HSE06 hybrid DFT run on wurtzite ZnO in P63mc, Cu on Zn's site next to Na on Zn's site, charge 0, spin 1, about Cs symmetry finished: net spin on all the Cu atoms = 1.00 electrons, net spin on all the Na atoms = 0.00 electrons, net spin on all the O atoms = 0.96 electrons, net spin on all the Zn atoms = 0.03 electrons